Simulation summary

GaAuScHf (F-43m, #216); PET-OMat-S (machine-learned potential); atomic volume 19 Å3/atom